Formula, Symmetry, Functional, Calculated band gap E_g [eV], measured
CuZn2O3, Pm, r²SCAN, 0.8, -
NiNb2O6, P42/mnm, r²SCAN+U, 2.6, "NiNb2O6 (columbite-type orthorhombic, Pbcn): band gap 2.2 eV"
MgY2S4, I-4m2, HSE, 1.8, MgY2S4 (phase not stated): band gap 2.38 eV (monoclinic)
Nb2ZrO7, C2/c, r²SCAN+rVV10, 3.4, -